Simulation summary

| Compound | Space group | Case | Method | Remark | Result |
|---|---|---|---|---|---|
| MoVP2I2 | P-6m2 | - | rev-vdW-DF2 | - | net magnetization 0.35 Bohr magnetons per atom |
| BiRb | P4/mmm, #123 | - | PBEsol | - | product of resistivity and electron mean free path in the ab plane 12.42 10⁻¹⁶ Ω m²; (ρλ)_c 72.14 10⁻¹⁶ Ω m² |
| RuCo5 | C2/m | -2% biaxial strain in the (100) plane | PET-OMat-S (machine-learned potential) | - | volume per atom 11.0 Å^3/atom |
| Br₃ClNa₄ | Pm3̄m, #221 | - | revPBE | - | calculated band gap Eg 4.53 eV |
| C15 CaPd₂ | - | under 1.5 GPa pressure | r2SCAN | - | volume per atom 18.6 Å^3/atom |
| Mo₃O₁₂W | Pm, #6 | - | HSE06 | - | calculated band gap Eg 2.62 eV |
| IrCuAl2 | P4/mmm | - | PBE | without LO-TO splitting | top zone-centre optical mode 379 cm-1 |
| GeO₄Si | I4₁md, #109 | - | revTPSS | doubtful: it includes the strain energy of another functional's geometry | ΔEf -2.22 eV per atom |